Computed values

When a (110)-oriented surface of ErAg₂In (Fm3̄m) (t_film = 9.7 Å) is calculated with PET-OMat-S (machine-learned potential), the surface energy is 0.93 J/m2.
We ran DFT-PBEsol on a (112̄0)-oriented surface of BaSrNCl (R3m) (t_film = 7.9 Å) and found that its surface energy is 0.54 J/m2.